First-principles data

| Formula | Space group | System | Theory | Remark | Result |
|---|---|---|---|---|---|
| Pd5Ti3 | #123 | substitutional Sr on the Ti site (next to 10 Pd and 4 Ti), 1 in 12 | DFT-r2SCAN | - | lattice constant a 3.316 Å; lattice constant c 11.57 Å; mean distance from the doped site to its 14 nearest neighbours 3.044 Å; change in volume per atom 3.228 % |
| Te2O3F2 | P-1 | sheet, 2 layers | HSE06+D3 | - | electron affinity 3.26 eV |
| (100) β′-Cu4Ti surface | - | 8.7 Å film | DFT-r2SCAN | - | mean distance to the nearest neighbour 2.486 Å; distance between the film's outermost nuclei 7.764 Å; shortest distance between two atoms 2.405 Å |
| (11-20) NiCoRu2 surface | #187 | 5.2 Å film | DFT-r2SCAN | doubtful | work function 4.39 eV |
| MnCa2SbO6 | #12 | substitutional Ge on the Sb site, 1 in 4 | TASK | not the ground state | net spin moment of the cell 15 μB; largest spin moment on one atom 3.679 μB |
| (100) uranium trioxide surface | #19 | 7.8 Å film | r2SCAN+rVV10 | - | surface energy 0.91 J/m² |
| (10-10) Ga3ZnCo4 surface | #166 | 3.5 Å film | DFT-PBEsol | - | density of states within about 0.2 eV of the Fermi level 0.998 states/eV per atom; spin polarisation near the Fermi level -44.04 %; largest spin moment on one atom 1.640 μB |
| (100) ZnCdMg2Se4 surface | #121 | 8.9 Å film | DFT-PBEsol | - | ionization potential 5.87 eV |